## the gas-phase dissociation RhCp(C2H4)(CO)⁺ → RhCp(C2H4)⁺ + CO
ωB97M-V//ωB97X-D3(BJ) results
remark: not checked against measurements; far from the other functionals
ΔE_diss(0 K): 1.48 eV

## SbHI⁻ + H dissociation channel of isolated SbH₂I⁻
ωB97M-V//ωB97X-D3(BJ) results
remark: not checked against measurements
ΔE_diss(0 K): 2.20 eV

## reaction RuF⁻(g) → Ru(g) + F⁻(g)
ωB97M-V//ωB97X-D3(BJ) results
remark: not checked against measurements; includes a large, rough spin-orbit shift; unsure, as CCSD(T) disagrees; an atom's spin-orbit lowering may be too small
ΔE_diss(0 K): 2.35 eV

## gas-phase dissociation CoCl2(tmeda)⁻ → CoCl(tmeda) + Cl⁻, tmeda: tetramethylethylenediamine
ωB97M-V//ωB97X-D3(BJ) results
remark: not checked against measurements
ΔE_diss(0 K): 1.31 eV

## gas-phase dissociation ZnEt(OiPr)⁻ → ZnEt⁻ + OiPr
ωB97M-V//ωB97X-D3(BJ) results
remark: not checked against measurements; the ion is at best metastable
ΔE_diss(0 K): 2.85 eV

## gas-phase dissociation SnH2(PMe3)⁺ → SnH2 + PMe3⁺
ωB97M-V//ωB97X-D3(BJ) results
remark: not checked against measurements
ΔE_diss(0 K): 2.13 eV

## gas-phase dissociation Te(OMe)2⁻ → Te(OMe)⁻ + OCH3
ωB97M-V//ωB97X-D3(BJ) results
remark: not checked against measurements
ΔE_diss(0 K): 1.58 eV

## the gas-phase dissociation SiMe(OH)2⁻ → Si(OH)2 + CH3⁻
ωB97M-V//ωB97X-D3(BJ) results
remark: not checked against measurements
ΔE_diss(0 K): 2.67 eV